## 4H-carborundum, iron in an interstitial position, net magnetization 3 μB (q = +1), 2 μB (q = 0), metastable geometry for q = 0
DD-r2SCAN results
ΔQ in the one-dimensional configuration coordinate diagram (+1/0): 1.21 amu^½ Å
largest single-atom relaxation between charge states +1 and 0: 0.12 angstrom

## NH2/NH-terminated amorphous Si3N4 (4.3 NH2/nm², 4.3 NH/nm²), reaction hexyne → C6H10* (in which the surface's Si-N bond parts; hexyne = 3-hexyne), 1.16 nm² surface unit cell
HSE06-D3(BJ)//r2SCAN+rVV10 results
remark: r2SCAN+rVV10 missed its lab check on barriers; its edge-sharing tetrahedra may be unusually reactive; one patch of a glass that a learned potential made; the adsorbed and transition states count from slightly different forms of the surface; the reference surface relaxed to a lower form; the slab has a lower form; the surface rearranged as it relaxed
activation barrier from the adsorbed state: 2.08 eV